First-principles data

r2SCAN+rVV10 gives Cs6 I8 Sr1 in R-3 a volume of 52.3 Å^3/atom. r2SCAN gives C1 N3 Sn4 Zr8 in P-3m1 a volume of 17.5 Å^3/atom. r2SCAN+rVV10 gives Ac1 Na1 Se2 in R-3m a volume of 30.0 Å^3/atom. r2SCAN predicts that CmCO in C2/m has a volume of 15.4 Å^3/atom. r2SCAN+rVV10 predicts that Am2I5 in P21/m has a volume of 39.8 Å^3/atom. r2SCAN gives Mg3 N1 Sn1 in Pm-3m a volume of 16.6 Å^3/atom. r2SCAN gives BaSrMg2Sn2 in P-3m1 a volume of 32.2 Å^3/atom. r2SCAN+rVV10 gives Al1 Cs5 H8 in I-4 a volume of 28.3 Å^3/atom. r2SCAN+rVV10 predicts that C12H9ClN4OS in P-1 has a volume of 10.5 Å^3/atom. r2SCAN+rVV10 gives Cs2 Sc2 Se6 Ti1 in C2/m a volume of 29.4 Å^3/atom. r2SCAN+rVV10 gives Ca1 Cl12 Sn5 in C2/m a volume of 29.0 Å^3/atom. r2SCAN gives Sr2ZnUO6 in P21/c a volume of 13.8 Å^3/atom. r2SCAN+rVV10 predicts that Cl6 H1 Rb1 Ru1 in P-1 has a volume of 23.2 Å^3/atom. r2SCAN+rVV10 gives BaScSb in I4/mmm a volume of 32.6 Å^3/atom. r2SCAN predicts that TmMgIn in P-62m has a volume of 24.5 Å^3/atom. r2SCAN+rVV10 gives Li3 Te6 Th2 Tl1 in C2/m a volume of 31.3 Å^3/atom.